Compound & System & Theory & Valence band maximum below the vacuum level [eV] \\
\hline
GaSe & freestanding sheet, +2% in-plane biaxial strain & PBEsol & 5.8 \\